{"formula": "amorphous InGaZnO4 with an OH coverage of 6.9 nm⁻²", "case": "etch step *Ga + *OH + HF(g) + HF(g) → *Ga-F + HF(g) + H2O(g) (HF turning OH into H2O, with a second HF as the proton's relay, with its F going to Ga), cell area 1.16 nm²", "xc": "r2SCAN+rVV10", "remark": "one patch of a glass that a learned potential made; the saddle covers only a later part of the step; the surface is metastable, as it has a lower form", "Ga-F separation at the saddle point (bond formed in the reaction) [Å]": 2.30, "F-H separation at the saddle point (bond formed in the reaction) [Å]": 1.00, "O-H separation at the saddle point (bond formed in the reaction) [Å]": 0.98, "F-H interatomic distance at the saddle point, shorter of two bonds the reaction breaks [Å]": 1.37, "F-H distance at the transition state, a bond that the reaction breaks, longer of two [Å]": 1.71, "oxygen-gallium distance in the transition-state geometry, for the bond that breaks [Å]": 1.92}